Computed values

With DFT-r2SCAN, we obtain for ZrNiB2 [Cmcm] a net magnetic moment of 0.00 μB per atom.

With PET-MAD, by classical dynamics, we obtain for ScRhGe [Pnma] (temperature: 1600) a mean linear thermal expansion from 300 K to 1600 K in dynamics under a universal potential of 13.0 10⁻⁶/K.

Calculations on NaTeO3 [P21/c] with r2SCAN+rVV10 yield a shear modulus of 75 GPa and a Young's modulus of 187 GPa.

With r2SCAN+U, we obtain for Ba2CoUO6 [Fm-3m] a density of 7.50 g/cm³ and an energy above competing phases of -17 meV/atom.

With DFT-r2SCAN, we obtain for ScZr2Rh2 [I4/mmm] a volume of 18.2 Å³ per atom.

Calculations on the (10-11) surface plane of Mo6Se7 [R3] with RPBE yield an adsorption energy of N by RPBE of -0.94 eV.

With DFT-r2SCAN, we obtain for Ni2GaSi3 [R3m] a formation energy of -0.38 eV per atom.

With RPBE, we obtain for ThRu2Si2 [Fddd] (slab: large) (remark: +0.98 eV on another face) an adsorption energy of H less that of N by RPBE of 0.52 eV.

Calculations on Na4MgWN4 [I222] with DFT-HSE06 yield a formation energy of -0.42 eV per atom.

Calculations on CdIn3GeN5 [P21] with DFT-HSE06 yield a calculated band gap of 1.16 eV.

With DFT-r2SCAN, we obtain for BaZr4N6 [P2/m] a density of 5.71 g/cm³, an energy above competing phases of -4 meV/atom and a cohesive energy of 6.58 eV/atom.

Calculations on La2CoFeO6 [R-3] with r2SCAN+U yield a volume of 11.6 Å³ per atom.

With r2SCAN+rVV10, we obtain for Ge2Se3 [R-3m] a formation energy of -0.20 eV per atom.

With DFT-HSE06, we obtain for TiSi2O6 [I-42d] a volume of 18.4 Å³ per atom.

Calculations on Sr2Si5N8 [Pnma] with an estimate of Ce³⁺'s light (r2SCAN+U ΔSCF and a learned potential's force constants) yield an estimated Stokes shift of Ce³⁺ of 0.37 eV and an estimated width of each of Ce³⁺'s two emission bands at 300 K of 248 meV.

With DFT-HSE06, we obtain for K15Ga7Al8O28(NH2)F3 [P1] a net magnetic moment of 0.00 μB per atom.

Calculations on double hexagonal close-packed La with DFT-r2SCAN yield a bulk modulus of 23 GPa. In the lab, it shows a bulk modulus of 24.3 GPa (dhcp).

With DFT-HSE06, we obtain for 4H-BaMnO3 [P63/mmc] a calculated band gap of 3.41 eV.

With DFT-r2SCAN, we obtain for Mg2As2O7 [P21/c] a formation energy of -2.02 eV per atom.

With DFT-HSE06, we obtain for In7As5Te3 [R3m] a calculated band gap of 0.77 eV.

Calculations on Hg3Au2Ir3Te6 [Cmcm] with DFT-r2SCAN yield a density of 11.09 g/cm³, an energy above competing phases of 47 meV/atom, a cohesive energy of 3.27 eV/atom and a states at Fermi level of 0.32 per eV per atom.

Calculations on Ti4VO8 [P1] with r2SCAN+U yield a bulk modulus of 111 GPa.

With DFT-HSE06, we obtain for La3Cu3As4 [I-43d] a calculated least direct gap of 0.93 eV.

With the study of a defect (r2SCAN, against HSE06's band edges), we obtain for Pb on Bi's site in Ag3BiS3 [R3c] a defect's formation energy in mid-gap, under the growth that favours it of -0.24 eV.